| Crystal | Space group | Case | measured | Method | Remark | Result |
|---|---|---|---|---|---|---|
| SnSi4C5 | P3m1 | neutral Si vacancy defect (site 2 of 4), 30-atom simulation cell, with respect to the elemental phases | - | PET-OMat-S (machine-learned potential) | - | defect formation energy 6.9 eV |
| Hf3Si3N8 | R3 | C substituting for N (next to 3 Si), 1 in 16 | - | DFT (PBE) | - | net spin moment of the cell 0.999 μB; largest spin moment on one atom 0.364 μB |
| Ti2BiLiO6 | Pm | neutral O vacancy defect (next to 2 Ti), 30-atom simulation cell, with respect to the elemental phases | - | WC | doubtful: it includes the strain energy of another functional's geometry | defect formation energy 4.6 eV |
| ZrN (zirconium(III) nitride) | - | (10-10) slab, thickness ~11 Å, P replacing the outermost N atoms | - | DFT (PBEsol) | doubtful | density of states within about 0.2 eV of the Fermi level 0.359 states/eV per atom |
| K2SnO3 (potassium metastannate) | Pnma | neutral Sn vacancy defect, 24-atom simulation cell, with respect to the elemental phases | - | DFT-LDA | - | defect formation energy 8.2 eV |
| CuAgClBr | P3m1 | - | - | PET-MAD-S 1.6+D3(BJ) (machine-learned potential) | - | volume 24 Å³/atom |
| Mg4P2Se | P4/mmm | - | - | DFT-LDA | - | lattice constant a 5.281 Å; lattice constant c 5.187 Å |
| InGaO3 | R32 | F substituting for O (next to 2 Ga), 1 in 24 | undoped InGaO3 (β-Ga2O3 type, C2/m): band gap = 3.3 eV (approximate) | PBE+D4 | - | calculated widest gap near the Fermi level 1.476 eV; calculated gap between filled and empty levels 0.000 eV |